Computed values

* chalcopyrite silver selenogallate (I4̄2d): DFT-LDA lowest ω_opt(Γ) (< 0 if imaginary) 10.71 cm^-1
* CuZn₂GaS₄ (I4̄): r2SCAN meta-GGA lowest ω_opt(Γ) (< 0 if imaginary) 88.82 cm^-1